Simulation summary

CdAg$_4$Ge$_2$S$_7$ [Cc]; DFT-r2SCAN; closest Ge–S contact distance 2.18 Å; closest Ag–S contact distance 2.48 Å; closest Cd–S contact distance 2.54 Å
BiCuP2Se6 [P-31c]; r2SCAN+rVV10; closest P–Se contact distance 2.20 Å; closest Cu–Se contact distance 2.67 Å; closest Bi–Se contact distance 2.96 Å
Mo3SeBr7 [P3m1]; r2SCAN+U+rVV10; closest Mo–Se contact distance 2.59 Å; closest Mo–Br contact distance 2.63 Å
C5H3CoN8NaO2 [C2/c]; r2SCAN+rVV10; closest C–H contact distance 1.08 Å; N–N nearest-neighbor distance 1.15 Å; closest C–O contact distance 1.24 Å; closest C–N contact distance 1.33 Å; closest Co–O contact distance 2.02 Å; closest Na–O contact distance 2.26 Å
Sc$_2$Se$_2$O$_{10}$Te [P2$_1$/c]; DFT-r2SCAN; closest Se–O contact distance 1.63 Å; closest Te–O contact distance 1.84 Å; closest Sc–O contact distance 1.99 Å
Ca2CdI6 [C2/m]; r2SCAN+rVV10; closest Cd–I contact distance 3.02 Å; closest Ca–I contact distance 3.11 Å
MgGeAs2 [I-42d]; DFT-r2SCAN; closest Ge–As contact distance 2.44 Å; closest Mg–As contact distance 2.62 Å
Al$_4$BaS$_7$ [Pmn2$_1$]; DFT-r2SCAN; closest Al–S contact distance 2.21 Å; closest Ba–S contact distance 3.40 Å
Bi$_2$Ni$_3$ [P$\bar{3}$m1]; r2SCAN+rVV10; Ni–Ni nearest-neighbor distance 2.42 Å; closest Ni–Bi contact distance 2.62 Å
CrZrP [Pnma]; DFT-r2SCAN; closest Cr–P contact distance 2.45 Å; closest Zr–P contact distance 2.68 Å
La2NiCuGe4 [Amm2]; DFT-r2SCAN; closest Ni–Ge contact distance 2.37 Å; closest Cu–Ge contact distance 2.39 Å; closest La–Ge contact distance 3.21 Å
WNb$_2$S$_6$ [C2/m]; r2SCAN+rVV10; closest Nb–S contact distance 2.38 Å; closest W–S contact distance 2.45 Å